Computed values

SCAN gives an ultrathin sheet of IO₂Ta in Cmcm (2-layer-thick film) a computed smallest valence-to-conduction band gap at the same k-point of 1.295 eV.
PET-OMat-S (machine-learned potential) predicts that the (010) surface of Sr6S5Se in C2/m (19.1 Å film) has a γ_surf of 0.82 J m⁻².
DFT-r2SCAN gives a neutral aluminum-on-cobalt antisite (Al_Co) in Al₅CoCu₃Ni in P4mm (40-atom supercell) an average outward breathing displacement of the defect's nearest neighbours of 0.111 angstrom and a maximum displacement of a host atom from its unrelaxed position of 0.131 angstrom.
r2SCAN+rVV10 gives the (001) surface of Pt2NiCu3 in I41/amd (22.0 Å film) a γ_surf of 2.27 J m⁻².
MVS predicts that a (112̄0) slab of Al₂C in P3̄m1 (film thickness 7.7 Å) has a near-Fermi-level density of states (DOS, window half-width ≈ 0.2 eV) of 0.174 states/eV per atom.
vdW-DF3-opt1 gives YSbS3 in P21/m (remark: doubtful: it includes the strain energy of another functional's geometry) an enthalpy of formation of -1.32 eV per atom.
DFT-r2SCAN predicts that chalcopyrite AgGaS₂ in I4̄2d has an enthalpy of formation of -0.64 eV per atom. Experiment gives it a formation enthalpy of -302.8 kJ/mol, or -0.7846 eV/atom (298 K, EMF).
DFT-PBEsol gives Pt₅Rh₄ in I4/mmm an enthalpy of formation of -0.02 eV per atom.
r2SCAN+D3(BJ) gives a substitutional antimony impurity at the tantalum site (Sb_Ta) in 2H-Se₂Ta (1 in every 8 substituted) an energy of substitution of 3.56 eV.
DFT-r2SCAN gives a substitutional vanadium impurity at the niobium site in Heusler AlNbRu₂ (1 in every 8 substituted) an energy of substitution of 0.20 eV.
DD-PBE0 gives a neutral gold-on-sulfur antisite (Au_S) (site 3 of 4) in AsAuS₄ in P1̄ (36-atom supercell) (remark: doubtful) a computed largest Eg near the Fermi energy of 1.119 eV.
DFT-r2SCAN gives neutral interstitial carbon (Cᵢ) in ordered Si₁.₅Ge₀.₅C in Pmn2₁ (24-atom supercell) a near-Fermi-level density of states (DOS, window half-width ≈ 0.4 eV) of 0.129 states/eV per atom.
optPBE-vdW gives SrRu2GeP in I4mm a near-Fermi-level density of states (DOS, window half-width ≈ 0.4 eV) of 0.455 states/eV per atom.
HSE06+D3(BJ) gives a substitutional phosphorus impurity at the sulfur site (P_S) in NbSSe₃W in Pmn2₁ (1 in every 4 substituted) a near-Fermi-level density of states (DOS, window half-width ≈ 0.4 eV) of 0.290 states/eV per atom.
DFT-r2SCAN predicts that the (100) surface of BaAu2GaGe in P4/nmm (4.6 Å film) (remark: doubtful) has a work function Φ of 2.94 eV.
DFT-r2SCAN gives a (110) slab of N₅Nb₂TiZr₂ in I4mm (film thickness 4.4 Å) a γ_surf of 1.38 J m⁻².
DFT-r2SCAN gives a (100) slab of CaGe₂Rh₂ in P4/nmm (film thickness 8.4 Å) a ⟨dNN⟩ of 2.563 angstrom, a film thickness (nucleus to nucleus) of 6.640 angstrom and a minimum distance between any two atoms of 2.397 angstrom.
SG4 predicts that a neutral tellurium-on-selenium antisite (Te_Se) in ordered YTe₀.₅Se₀.₅ in P6₃/mmc (32-atom supercell) has a near-Fermi-level density of states (DOS, window half-width ≈ 0.4 eV) of 0.375 states/eV per atom.
vdW-DF predicts that a (100) slab of In₈Sn₃ in C2/m (film thickness 10.2 Å) has a near-Fermi-level density of states (DOS, window half-width ≈ 0.2 eV) of 0.390 states/eV per atom.
DFT-r2SCAN gives a (010) slab of MoNbW₄ in Amm2 (film thickness 9.5 Å) a ⟨dNN⟩ of 2.604 angstrom, a film thickness (nucleus to nucleus) of 7.865 angstrom and a minimum distance between any two atoms of 2.452 angstrom.
DFT-PBEsol predicts that a (112̄0) slab of AsGaInN in R3m (film thickness 7.4 Å) has a γ_surf of 0.30 J m⁻².
r2SCAN+D3(BJ) predicts that a sheet of PbZnTe2 in P3m1 (1 layer) (remark: doubtful) has an electron effective mass of 0.14 m0.
DFT-HSE06 predicts that Mn₂O₈Sn₃ in C2/m has an a-axis length of 10.35 angstrom, a cell length b of 6.201 angstrom, a c-axis length of 5.374 angstrom, a calculated density of 5.855 g/cm3, a ⟨dNN⟩ of 2.052 angstrom and a ∠(a, c) of the conventional cell of 102.2 deg.
SevenNet-l3i5 (machine-learned potential) gives a substitutional bismuth impurity at the hafnium site (Bi_Hf) in Th3P4-type Hf₃N₄ (1 in every 12 substituted) an energy of substitution of 7.04 eV.
DFT-r2SCAN predicts that Al₃As₄In₃P₂ in C222 has an a-axis length of 5.822 angstrom, a cell length b of 17.40 angstrom and a c-axis length of 5.822 angstrom.
DFT-HSE06 predicts that the (010) surface of TiCu3O4 in Cm (5.9 Å film) has an electron affinity χ of 6.05 eV.
GAM gives the (11-20) surface of FeCo4Ni3 in R3m (6.1 Å film) a near-Fermi-level density of states (DOS, window half-width ≈ 0.2 eV) of 1.273 states/eV per atom, a DOS spin polarization near EF of -76.88 % and a max. atomic spin moment ms of 3.041 Bohr magnetons.
DFT-r2SCAN gives a (110) slab of FeTa₂V in Fm3̄m (film thickness 4.3 Å) a γ_surf of 2.67 J m⁻².
DFT (LDA) gives Hf₂S₂SeTe in Pm a computed occupied-unoccupied gap of 0.000 eV.
GLLB-SC gives a sheet of CdCl2-type CdBr2 in R-3m (2 layers) a computed energy gap of 5.19 eV. In experiments on bulk CdBr2 (R-3m), the band gap is 4.5 eV.
DFT-HSE06 predicts that F₄H₄O₂RbV in C2/c has a computed occupied-unoccupied gap of 3.733 eV and a max. atomic spin moment ms of 1.876 Bohr magnetons.
PET-OMat-S (machine-learned potential) gives a neutral xenon interstitial (Xeᵢ) in Ag₂Al₃Sr in P6/mmm (pure-element reservoirs, 36-atom supercell) an E_form of 3.73 eV.